Calculated properties

compound & space group & theory & highest polar longitudinal frequency [cm-1] \\
\hline
CaTa$_{4}$O$_{11}$ & P6$_{3}$22 & r²SCAN & 908 \\
Na$_{2}$Sn(C$_{2}$O$_{4}$)$_{2}$ & C2/c & r²SCAN & 1737 \\
ZrSeS & P3m1 & r²SCAN and r²SCAN+rVV10 & 326 \\
AgCoInF$_{6}$ & P$\bar{3}$1c & r²SCAN+U and HSE06 & 499 \\
low-temperature tetragonal Pr$_{2}$NiO$_{4}$ & - & r²SCAN+U and HSE06 & 690 \\
half-Heusler YPdSb & F-43m & r²SCAN & 185 \\
SnSb$_{2}$Se$_{5}$ & P1 & r²SCAN and r²SCAN+rVV10 & 252 \\
Li$_{2}$FeSiO$_{4}$ (lithium iron silicate) & Pmn2$_{1}$ & r²SCAN+U and HSE06 & 1005 \\
Sr$_{2}$Ca(BO$_{3}$)$_{2}$ & C2/m & r²SCAN & 1377 \\
BaHBr & P4/nmm & r²SCAN and r²SCAN+rVV10 & 970 \\
cotunnite-type stannous chloride & Pnma & r²SCAN and r²SCAN+rVV10 & 260 \\
Na$_{6}$MnS$_{4}$ & P6$_{3}$mc & r²SCAN and HSE06 & 338 \\
Mg$_{2}$ZnN$_{2}$ & I4/mmm & r²SCAN & 823 \\
Cu$_{2}$InAlTe$_{4}$ & I$\bar{4}$ & r²SCAN and r²SCAN+rVV10 & 313 \\
rock-salt yttrium nitride & Fm$\bar{3}$m & r²SCAN & 551 \\
Sn$_{2}$S$_{3}$ (tin sesquisulfide) & P2$_{1}$/m & r²SCAN and r²SCAN+rVV10 & 326 \\
La$_{2}$IrO$_{5}$ & I4/m & r²SCAN and PBEsol+U & 678 \\
Sr$_{2}$CaAlO$_{4}$F & Fmmm & r²SCAN & 839 \\
Ba$_{2}$CuF$_{7}$ & C2/c & r²SCAN & 678 \\
Cs3SbO3 & P213 & r²SCAN and r²SCAN+rVV10 & 672 \\
Gd2W3O12 & Pbcn & r²SCAN and HSE06 & 1002 \\
C$_{24}$H$_{20}$BRb (rubidium tetraphenylborate) & I$\bar{4}$2m & r²SCAN and r²SCAN+rVV10 & 3168 \\
Ba$_{4}$Mn$_{3}$O$_{10}$ & Cmce & r²SCAN+U and HSE06 & 752 \\
CaLa$_{2}$VO$_{6}$ & P2$_{1}$/c & r²SCAN+U and HSE06 & 691 \\
Ca$_{2}$CuRh$_{3}$O$_{8}$ & Cm & PBEsol+U & 640 \\
MoS2 & P-6m2 & r²SCAN and r²SCAN+rVV10 & 473 \\
Hf$_{2}$ON$_{2}$ & I4/mmm & r²SCAN & 952 \\
Sr$_{3}$GeO$_{5}$ & P$\bar{4}$3m & r²SCAN & 779 \\
Ag2AlSbS4 & P1 & r²SCAN & 494 \\
NaMnSi$_{2}$O$_{6}$ pyroxene & - & r²SCAN+U and HSE06 & 1152 \\
KMoO$_{3}$(IO$_{3}$) & P2$_{1}$/c & r²SCAN & 970 \\
LiHoP$_{4}$O$_{12}$ (lithium holmium tetraphosphate) & C2/c & r²SCAN & 1339 \\